Calculated properties

formula, space group, system, theory, remark, result
LiSi2P3, Cc, -, "HSE06 with spin-orbit coupling, on the junction's k-mesh", -, "calculated band gap of the junction's crystal, with spin-orbit coupling 1.46 eV"
CaIr2P2, P3221, "temperature: 600, bands: hse06, doping: 19", r2SCAN's bands fitted to HSE06's (with spin-orbit coupling), -, "band gap of the bands used, in HSE06 with spin-orbit coupling, negative for an overlap 0.60 eV"
RuSb2O6, P42/mnm, -, DFT-r2SCAN, -, bulk modulus 191 GPa
ScTeS, Cmcm, -, r2SCAN+rVV10, -, density 4.54 g/cm³; energy above competing phases 92 meV/atom; cohesive energy 4.80 eV/atom; states at Fermi level 0.26 per eV per atom
Rh3P2, P-4m2, -, DFT (LDA), -, magnetic moment 0.0 μB/atom
MgS, F-43m, -, DD-r2SCANH, -, calculated band gap 5.8 eV
(100)-oriented aluminium telluride surface, Cc, -, r2SCAN+rVV10, may be polar, surface energy 0.5 J/m2
Mg2V3O8, P63mc, -, "r2SCAN+U with independent particles and r2SCAN+U's gap, where absorption reaches 1 per μm", -, photon energy at which absorption reaches 1 per μm 0.94 eV
B2 ScAl, Pm-3m, -, DFT-r2SCAN, -, shear modulus 47 GPa; Young's modulus 118 GPa
matlockite-type barium chloride fluoride, -, -, DFT-r2SCAN, -, lattice thermal conductivity along a at 300 K by the Boltzmann equation in r2SCAN 3.34 W/(m K); lattice thermal conductivity along b at 300 K by the Boltzmann equation in r2SCAN 3.34 W/(m K); lattice thermal conductivity along c at 300 K by the Boltzmann equation in r2SCAN 2.18 W/(m K); free path beyond which half of the heat is carried at 300 K by the Boltzmann equation in r2SCAN 14.2 nm; mean lattice thermal conductivity with one isotope of each element at 300 K by the Boltzmann equation in r2SCAN 2.97 W/(m K); share of the heat-carrying phonons' scattering that is by four-phonon collisions at 300 K by the Boltzmann equation in r2SCAN 8.2 %
RbCu2TaTe4, Ama2, -, "Meep, on r2SCAN+rVV10 with the gap of HSE06", -, wire-grid extinction ratio at 193 nm 33.6 dB; wire-grid transmittance at 193 nm 28 %
SrZnGa, Imm2, -, DFT-r2SCAN, -, volume 23 Å³/atom
lead hexaselenohypodiphosphate, P21/c, -, BSE on r2SCAN, -, linear dichroism of the P K edge 0.13 Mb; depth of the P K edge's first peak under the conduction band by the Bethe-Salpeter equation 0.2 eV
Y4ZnTe3, Pm-3m, -, r2SCAN+rVV10, -, width of the hyperbolic range of photon energy 0.00 eV; chroma C* 3; lightness L* 60.1; redness a* 1; yellowness b* 2; least plasma energy over polarisations 2.76 eV
LuZnGaO4, P2/m, -, r2SCANh, without LO-TO splitting, highest zone-center phonon 679 cm-1
orthorhombic lanthanum borate, -, temperature: 300, "Boltzmann equation in PET-MAD, on a structure that the potential relaxed and DFT didn't", -, "mean lattice thermal conductivity at 300 K by the Boltzmann equation in a learned potential 3.32 W/(m K); lattice thermal conductivity in its best direction at 300 K by the Boltzmann equation in a learned potential 3.60 W/(m K); lattice thermal conductivity in its worst direction at 300 K by the Boltzmann equation in a learned potential 3.05 W/(m K); ratio of the best direction's lattice thermal conductivity to the worst's at 300 K by the Boltzmann equation in a learned potential 1.18; mean lattice thermal conductivity with one isotope of each element at 300 K by the Boltzmann equation in a learned potential 3.58 W/(m K); mean width of the phonons, as a share of their frequency, at 300 K by the Boltzmann equation in a learned potential 2.51 %"